{"compound": "clean W(110) surface", "system": "tetraisopropoxohafnium adsorbed on a full inhibitor layer of butanethiol (bound by BuSH → C4H9* + S* + ½ H2; 2.7 per nm²), cell footprint 1.48 nm², gas pressure set to 10 Pa", "method": "transition-state theory on r2SCAN+rVV10", "remark": "not checked against measurements; with estimated vibrations", "base-10 logarithm of the equilibrium fractional coverage of the intact adsorbate at 250 °C, without reactions": -7.3}
{"compound": "gaseous Al(OH)⁺", "system": "doublet, cation of: hydroxoaluminium", "method": "ωB97X-D3(BJ)", "charge on the Al atom from Hirshfeld population analysis (HPA) [e]": 1.10, "Hirshfeld partial charge of the OH fragment [e]": -0.10, "Hirshfeld spin population ρ_spin(Al)": 0.95, "Hirshfeld spin on the coordinated OH group": 0.05}
{"compound": "In-Ga-Zn oxide (amorphous, 2:1:1 metal atomic ratio)", "system": "O atom (bonded to 1 In, 2 Ga and 1 Zn; 2.40 Å from the defect) at an O vacancy (charge 0; the missing O was bonded to 2 Ga and 1 Zn; nearest metals Ga at 1.4 Å, Ga at 1.5 Å, Zn at 2.1 Å, Ga at 2.8 Å and Ga at 3.7 Å)", "method": "HSE06 on r2SCAN geometries", "remark": "such values missed their lab check; a learned potential made the glass", "electric quadrupole coupling constant C_Q of the O-17 nucleus [MHz]": 4.38}
{"compound": "amorphous SiO₂ slab terminated with OH at an areal density of 4.1 nm⁻²", "system": "etch step (*O)2Si(OH)2 + H2O(g) → (*O)Si(OH)3 + *OH (H2O breaking the Si-O back bond; once the site has reacted with 1 H2O), Si site, reactant r(Si-O) = 1.61, 1.63, 1.63, 1.63 Å, rupture of the 1.63 Å bond, A_cell = 1.45 nm²", "method": "HSE06-D3(BJ)//r2SCAN+rVV10 with a ωB97M-V cluster correction", "remark": "not checked against measurements; one patch of a glass that a learned potential made; one site of one small amorphous model; the surface is metastable, as it has a lower form", "ΔE_ads prior to reaction (< 0 when bound) [eV]": -0.72, "reaction energy ΔE_r (product relative to isolated reactants) [eV]": -0.18}
{"compound": "fluorinated β-Ga2O3(010), with 11.6 F per nm²", "system": "ligand transfer F* + AlCl2(CH3) → Cl* + AlFCl(CH3), which hands Cl to a top Ga atom (originally bonded to 3 F and 2 O), 1.37 nm² cell", "method": "rev-vdW-DF2//r2SCAN+rVV10", "remark": "r2SCAN+rVV10 missed its lab check on barriers; a higher saddle may lie on the way; a lower path may exist; the surface is metastable, as it has a lower form", "activation barrier relative to the adsorbed state [eV]": 0.78, "transition state energy with respect to the separated reactants [eV]": -1.46, "reverse barrier from the adsorbed products [eV]": 0.70, "overall barrier height with desorption, max(E_j − E_i) for state j after state i [eV]": 1.59}
{"compound": "isolated neutral Be–Ir diatomic system", "system": "lowest state found, referenced to the free atoms", "method": "scalar-relativistic LDA", "remark": "not checked against measurements; lacks spin-orbit coupling, which matters here", "two-body interaction energy at 1.3 Å separation [eV]": 4.392, "two-body interaction energy at 1.4 Å separation [eV]": 0.641, "two-body interaction energy at 1.5 Å separation [eV]": -1.694, "two-body interaction energy at 1.6 Å separation [eV]": -3.085}
{"compound": "aluminium oxide (Al₂O₃)", "system": "primary knock-on aluminum atom, structure: corundum, PKA coordination: 6 O, cell: 190 atoms, temperature: 0 K, recoil angle to a bond axis: ~3° (away from that neighbor), angle from head-on to a bonded neighbor: 14°, angle to c axis: 61°, impact parameter: 0.5 Å (O atom 1.9 Å ahead)", "method": "r2SCAN molecular dynamics", "remark": "this method missed its lab check in oxides; from the kinematics of one head-on collision with a free atom", "kinematic threshold energy E_th of incident H ions for any lasting lattice damage [eV]": 205, "kinematic threshold energy E_th of incident He ions for any lasting lattice damage [eV]": 63.1, "kinematic threshold energy E_th of incident B ions for any lasting lattice damage [eV]": 34.8, "kinematic threshold energy E_th of incident F ions for any lasting lattice damage [eV]": 29.3, "kinematic threshold energy E_th of incident Ar ions for any lasting lattice damage [eV]": 29.5, "kinematic threshold energy E_th of incident As ions for any lasting lattice damage [eV]": 36.5}
{"compound": "HfO₂ (polar orthorhombic, Pca2_1) with Ce on 12.5% of cation sites, dopants filling adjacent cation planes in turn, the planes perpendicular to the orthorhombic c axis of the polar phase", "system": "polarization flipped uniformly in a stress-free Hf₂₈Ce₄O₆₄ cell, Pbcm route with oxygen moving to the other side of the cation planes", "method": "DFT (PBEsol)", "remark": "not checked against measurements", "transition-state energy for polarization switching, relative to the initial polar state [meV per formula unit]": 165.3, "energy difference between the reversed and initial states at fixed dopant positions [meV per formula unit]": -0.1, "c-axis spontaneous polarization, half the polarization change on switching [μC/cm2]": 71.4}